Computed values

a shorted capacitor of polar (Pca21) HfO2 (001) between Co-ended CoSi2(001) electrodes, 8 cation planes thick, fluorite-type CoSi2 strained to fit the film, abrupt single-domain model, polarization counted from cubic fluorite, polarized from bottom to top, with one O moved from the film's outermost layer into the electrode at the top interface, one per 52 Å², neutral cell / r2SCAN+rVV10 (remark: not checked against measurements; the electrode is strained by up to 5.6%) / defect-induced Bader electron gain of the bottom electrode's own atoms: 0.08 / defect-to-top-electrode electron transfer (Bader, electrode atoms only): -0.84 / Bader charge on the moved O atom: -1.58 e / distance of the displaced O past the first metallic plane of the electrode: 2.73 Å